DFT results

| compound | system | theory | remark | result |
|---|---|---|---|---|
| dried amorphous SiO<sub>2</sub> surface exposing strained Si sites (free OH density 1.4 nm⁻²) | reaction O-H* + B2H6 → O-B2H5* + H2, 1.45 nm² cell, gas at 10 Pa | transition-state theory on r²SCAN+rVV10 | this method missed its lab check on sticking probabilities; one patch of a glass that a learned potential made; other bonds change too; the slab has a lower form; with estimated vibrations | log₁₀ of the Arrhenius prefactor for the surface reaction starting from the adsorbed state, in s⁻¹, at 250 °C 11.1; log10(k/s⁻¹) from the adsorbed state at 250 °C 0.9 |
| clean Cu(111) surface | reaction Zr(NMe2)4 → Zr(NMe2)3* + NMe2* (Zr(NMe2)4 = tetrakis(dimethylamido)zirconium) at a full inhibitor layer of acetic acid (bound by AcOH → C2H3O2* + ½ H2; 6.7 per nm²), 1.48 nm² cell, gas at 10 Pa | transition-state theory on r²SCAN+rVV10 | not checked against measurements; an unconfirmed saddle; the inhibitors move aside, over an unknown barrier; with estimated vibrations | log₁₀ of the Arrhenius prefactor for the surface reaction starting from the adsorbed state, in s⁻¹, at 250 °C 9.2; log10(k/s⁻¹) from the adsorbed state at 250 °C -3.5 |
| clean Ru(0001) surface | reaction Ru(dmbd)(CO)3 → Ru(dmbd)(CO)2* + CO* (Ru(dmbd)(CO)3 = tricarbonyl(2,3-dimethylbutadiene)ruthenium) at a full inhibitor layer of pyridine (bound by pyridine → pyridine*; 2.5 per nm²), 1.57 nm² cell, gas at 10 Pa | transition-state theory on r²SCAN+rVV10 | not checked against measurements; from a constrained structure, not a true saddle; other bonds change too; the inhibitors move aside, over an unknown barrier; the rate leaves out the wait in a deeper state, so may be far too fast; the top may be a constrained point on the way into the layer; with estimated vibrations | log₁₀ of the Arrhenius prefactor for the surface reaction starting from the adsorbed state, in s⁻¹, at 250 °C 12.1; log10(k/s⁻¹) from the adsorbed state at 250 °C -6.8 |
| bare W(110) | reaction [C2H3O2]* + Hf(MeCp)2Me(OMe) → Me* + [C2H3O2]Hf(MeCp)2(OMe)* (Hf(MeCp)2Me(OMe) = methoxo(methyl)bis(methylcyclopentadienyl)hafnium) at a full inhibitor layer of acetic acid (bound by AcOH → C2H3O2* + ½ H2; 7.4 per nm²), less one molecule per cell,, 1.48 nm² cell, gas at 10 Pa | transition-state theory on r²SCAN+rVV10 | not checked against measurements; from a constrained structure, not a true saddle; with estimated vibrations | log₁₀ of the Arrhenius prefactor for the surface reaction starting from the adsorbed state, in s⁻¹, at 250 °C 9.7; log10(k/s⁻¹) from the adsorbed state at 250 °C -31.5 |
| amorphous Si<sub>3</sub>N<sub>4</sub> film surface with NH<sub>2</sub> and NH site densities of 4.3 and 4.3 nm⁻², respectively | reaction Hacac → acac* + H* (by O-H scission, opening one of the surface's Si-N bonds; Hacac = acetylacetone (enol)), 1.16 nm² cell, gas at 10 Pa | transition-state theory on r²SCAN+rVV10 | this method missed its lab check on sticking probabilities; its edge-sharing tetrahedra may be unusually reactive; one patch of a glass that a learned potential made; the slab has a lower form; with estimated vibrations | log₁₀ of the Arrhenius prefactor for the surface reaction starting from the adsorbed state, in s⁻¹, at 250 °C 11.6; log10(k/s⁻¹) from the adsorbed state at 250 °C 8.5 |
| H-passivated Si(100)-2×1 with each dimer atom bonded to one H | reaction BCl3 → BCl2* + Cl* (opening one of the surface's Si-Si bonds), 1.18 nm² cell, gas at 10 Pa | transition-state theory on r²SCAN+rVV10 | this method missed its lab check on sticking probabilities; with estimated vibrations | log₁₀ of the Arrhenius prefactor for the surface reaction starting from the adsorbed state, in s⁻¹, at 250 °C 11.6; log10(k/s⁻¹) from the adsorbed state at 250 °C -6.9 |
| OH-terminated amorphous Al<sub>2</sub>O<sub>3</sub> (7.2 OH nm⁻²) | reaction O-[C3H9Si]* + MoO2Cl2 → O-MoOCl2(O[C3H9Si])* at a full inhibitor layer of (dimethylamino)trimethylsilane (bound by SiMe3(NMe2) + H* → SiC3H9* + C2H7N; 2.7 per nm²), 1.11 nm² cell, gas at 10 Pa | transition-state theory on r²SCAN+rVV10 | not checked against measurements; one patch of a glass that a learned potential made; the slab has a lower form; with estimated vibrations | log₁₀ of the Arrhenius prefactor for the surface reaction starting from the adsorbed state, in s⁻¹, at 400 °C 11.5; log10(k/s⁻¹) from the adsorbed state at 400 °C 3.3 |
| amorphous HfO2 with 6.7 OH per nm² | reaction O-H* + Ru(tmm)(CO)3 → O-Ru(CO)3(tmm·H)* (Ru(tmm)(CO)3 = tricarbonyl(trimethylenemethane)ruthenium) at a full inhibitor layer of bis(dimethylamino)dimethylsilane (bound by SiMe2(NMe2)2 + H* → SiC4H12N* + C2H7N; 1.7 per nm²), 1.19 nm² cell, gas at 10 Pa | transition-state theory on r²SCAN+rVV10 | not checked against measurements; one patch of a glass that a learned potential made; with estimated vibrations | log₁₀ of the Arrhenius prefactor for the surface reaction starting from the adsorbed state, in s⁻¹, at 250 °C 11.9; log10(k/s⁻¹) from the adsorbed state at 250 °C -7.1 |
| bare TiN(100) surface | reaction MoCl5 → MoCl4* + Cl* at a full inhibitor layer of ethanol (bound by EtOH → C2H5O* + ½ H2; 6.7 per nm²), less one molecule per cell,, 1.78 nm² cell, gas at 10 Pa | transition-state theory on r²SCAN+rVV10 | not checked against measurements; from a constrained structure, not a true saddle; with estimated vibrations | log₁₀ of the Arrhenius prefactor for the surface reaction starting from the adsorbed state, in s⁻¹, at 400 °C 13.2; log10(k/s⁻¹) from the adsorbed state at 400 °C 5.3 |